[PBE0-D3(BJ)//ωB97X-D3(BJ)] reaction Ti(SiH3)Cl3(g) + e⁻ → Ti(SiH3)Cl2(g) + Cl⁻(g) (remark: not checked against measurements): thermochemical threshold energy at 0 K = 0.71 eV
[PBE0-D3(BJ)//ωB97X-D3(BJ)] gas-phase DEA reaction Ge(O)H + e⁻ → GeH⁻ + O (remark: not checked against measurements): thermochemical threshold energy at 0 K = 3.25 eV
[CCSD(T)//ωB97X-D3(BJ)] gas-phase ion-pair formation e⁻ + GeEtCl → GeCl⁻ + C2H5⁺ + e⁻ (remark: not checked against measurements): thermochemical threshold energy at 0 K = 9.37 eV
[ωB97M-V//ωB97X-D3(BJ)] gas-phase dissociative ionization e⁻ + Ga(NMe2)2 → Ga(NMe2)⁺ + NMe2 + 2 e⁻ (remark: not checked against measurements): thermochemical threshold energy at 0 K = 8.32 eV
[CCSD(T)//ωB97X-D3(BJ)] gas-phase ion-pair formation e⁻ + n-C4H10 → nBu⁺ (rearranged) + H⁻ + e⁻, parent molecule: butane (remark: not checked against measurements): thermochemical threshold energy at 0 K = 10.70 eV
[ωB97M-V//ωB97X-D3(BJ)] gas-phase electron-impact dissociative ionization YCl2(SH) + e⁻ → Cl⁺ + YCl(SH) + 2e⁻ (remark: not checked against measurements): thermochemical threshold energy at 0 K = 18.40 eV
[PBE0-D3(BJ)//ωB97X-D3(BJ)] electron-impact cracking of CuCl(C2H4) gas to CuCl⁺ + C2H4 + 2e⁻ (remark: not checked against measurements): thermochemical threshold energy at 0 K = 11.65 eV
[r²SCAN-D4//ωB97X-D3(BJ)] the gas-phase ion-pair formation e⁻ + MoOBr3 → MoBr3⁺ + O⁻ + e⁻ (remark: not checked against measurements): thermochemical threshold energy at 0 K = 13.29 eV
[ωB97M-V//ωB97X-D3(BJ)] the gas-phase dissociative electron attachment e⁻ + ZrCl3(SMe) → ZrCl3 + SMe⁻ (remark: not checked against measurements): thermochemical threshold energy at 0 K = 1.72 eV
[CCSD(T)//ωB97X-D3(BJ)] reaction RuF2(g) + e⁻ → RuF(g) + F⁻(g) (remark: not checked against measurements): thermochemical threshold energy at 0 K = 2.00 eV
[ωB97M-V//ωB97X-D3(BJ)] gas-phase DEA reaction AsHI + e⁻ → AsH⁻ + I (remark: not checked against measurements): thermochemical threshold energy at 0 K = 0.93 eV
[CCSD(T)//ωB97X-D3(BJ)] reaction CF2ClI(g) + e⁻ → CF2I(g) + Cl⁻(g) (remark: not checked against measurements): thermochemical threshold energy at 0 K = -0.17 eV